Crystal, Space group, Case, Theory, Remark, Result
ordered Sn0.5Ge0.5O, "Cm, No. 8", -, rev-vdW-DF2, -, mean electron mass 0.44 m_e
BAlN2, "Cm, No. 8", -, SevenNet-0 (machine-learned potential), -, volume 8.2 Å³/atom
ordered MoS0.5Se1.5, -, "atomically thin sheet, uniaxially strained by +4% along a shortest lattice vector, transverse dimensions unchanged", HSE, -, calculated smallest direct gap 1.760 eV
TaW6Mo intermetallic, "P2/m, No. 10", +1% biaxial strain parallel to (001), PET-OMAD-S (machine-learned potential), -, volume 16.0 Å³/atom
ordered Mo0.75W0.25S2, "Imm2, No. 44", uniaxial strain ε = -0.75% along [001], GFN1-xTB (tight binding), -, mean electron mass 0.87 m_e
layered perovskite Sr2MoO4, I4/mmm, +1.2% uniaxial strain along [110], GGA-PBEsol, -, mean transverse strain -0.397 %
ordered W0.5Mo0.5O3, "P21, No. 4", uniaxial strain ε = +1.5% along [100], r²SCAN, "doubtful: the cells may differ in a second way, such as a distortion that only some of them made, so their differences needn't come from the stated change", hole mass (harmonic mean over directions) 1.669 m_e; energy relative to the unstrained cell 0.116 meV/atom
ordered GeS0.5Se0.5, -, atomically thin sheet, GGA-PBEsol, -, electron affinity 3.36 eV